Simulation summary

Compound, Space group, Case, Functional, Remark, Result, measured
AlIn₂Sb₃, P3m1, "(11-20) surface, 6.7 Å film", LDA, -, electron affinity 4.85 eV, -
ordered Hf₀.₅Zr₀.₅Se₁.₅Te₀.₅, P3m1, "neutral Se vacancy defect (Vac_Se) (site 3 of 3), 24-atom cell", r2SCAN+D3(BJ), -, average outward breathing displacement of the defect's nearest neighbours 0.055 Å; maximum atomic displacement in the host lattice 0.056 Å, -
TiZrBiNaO₆, Cm, -, PBE, -, density ρ 4.689 g/cm^3; avg. NN distance r_NN 1.981 Å; lattice parameter a 11.09 Å; lattice parameter b 5.626 Å; unit-cell parameter c 5.753 Å; β (conventional cell) 112.8 °, -
HfSiC2, P63mc, "(10-10) surface, 8.8 Å film", HSE06@PBE, -, electron affinity 3.64 eV, -
InCuPI, R3m, "(11-20) surface, 10.3 Å film", LDA, -, avg. NN distance r_NN 2.350 Å; slab thickness between the outermost nuclei 8.910 Å; minimum interatomic distance 2.167 Å, -
W2MoSi6, C222, "(001) surface, 6.6 Å film", r2SCAN+rVV10, -, work function Φ 4.37 eV, -
ordered BaZr₀.₅Ti₀.₅O₃, P4mm, "F-for-O substitution (F_O) (next to 2 Zr), 1 in 24", RPBE, doubtful, M_tot per cell 0.258 Bohr magnetons; maximum site-projected spin moment 0.048 Bohr magnetons, -
zinc silicon nitride, P3m1, "(11-20) surface, 9.2 Å film", LDA, doubtful: it includes the strain energy of another functional's geometry, γ_surf 1.52 J/m², -
hexagonal zinc monosulfide, -, "(10-10) surface, 16.4 Å film", HSE06@PBE, -, VBM depth below vacuum 6.80 eV, ZnS (phase not stated): ionisation energy = 7.5 eV (photothreshold)
Sn₃SiGeC₃, R3m, "(11-20) surface, 3.6 Å film", PW91, doubtful: it includes the strain energy of another functional's geometry, γ_surf 0.47 J/m², -
hafnium(IV) selenide, P-3m1, "P-for-Se substitution (P_Se), under -1.5% of biaxial strain in the (0001) plane, 1 in 18", PBE+D3(BJ), -, lattice parameter a 3.660 Å; unit-cell parameter c 6.077 Å; average of the 3 shortest interatomic distances from the doping site 2.523 Å; relative change in volume per atom -0.603 %, -
germanium(IV) selenide, P-3m1, "sheet, 2 layers", RPBE+D3, doubtful, work function Φ 5.24 eV, -
rock-salt ScS, Fm-3m, "(001) surface, 10.3 Å film", PBE, doubtful: it includes the strain energy of another functional's geometry, γ_surf 0.45 J/m², -
Al₃Sc₂YN₆, P2/m, -, PET-MAD-S 1.6+D3(BJ) (machine-learned potential), -, volume 10.8 Å³ per atom, -
ordered W₀.₅Mo₀.₅Se₂, C2/m, -, PBE+D3(BJ), -, volume 19.8 Å³ per atom, -
monostrontium ruthenate, I4/mcm, -, PBE, -, lattice parameter a 5.560 Å; unit-cell parameter c 8.045 Å; density ρ 6.322 g/cm^3; avg. NN distance r_NN 2.116 Å; mean Ru–neighbor distance (6 nearest neighbors) 2.004 Å, "SrRuO3 (orthorhombic, Pnma): density = 6.484 g/cm³"
ordered Ga₀.₅Al₀.₅Bi, P-4m2, "Ge-for-Ga substitution (Ge_Ga), 1 in 8", PET-MAD-S 1.6 (machine-learned potential), -, energy of substitution 0.58 eV, -
rutile vanadium(IV) oxide, P4₂/mnm, "(100) surface, 11.3 Å film", r2SCAN, doubtful: it includes the strain energy of another functional's geometry, γ_surf 0.68 J/m², -
Mg2Zn2STe3, Cm, "(010) surface, 8.5 Å film", PBEsol, -, VBM depth below vacuum 5.65 eV, -
ZnP2, -, "(001) film, about 14 Å thick, with As for the outermost P", PBEsol, -, electron affinity 3.47 eV, -
BeTeO₄, I-4, "Au-for-Be substitution (Au_Be), 1 in 5", LDA, -, M_tot per cell 1 Bohr magnetons; maximum site-projected spin moment 0.448 Bohr magnetons, -
Sr2N, R-3m, "(11-20) surface, 7.7 Å film", PET-MAD-S 1.6 (machine-learned potential), -, γ_surf 0.56 J/m², -
Si₃GeSn₂, Imm2, "(100) surface, 4.1 Å film, hydrogen-capped", HSE06@PBE, -, calculated VBM–CBM gap 2.11 eV, -
Li2CdPb, Fm-3m, "In substituting for Cd, 1 in 8", r2SCAN, doubtful, density of states N(E) averaged over approximately E_F ± 0.4 eV 0.259 states/eV per atom, -